TaWO₄ (P4̄2₁m) was studied in DFT (r2SCAN), where its calculated band gap equals 0.0 eV. Within hybrid DFT (HSE06), Nb3In (Pm-3n) (at 3 GPa) is found to have a calculated band gap of 0.0 eV. Experimentally, Nb3In (Pm-3n) at ambient pressure has a band gap of 0 eV (a metal, no gap).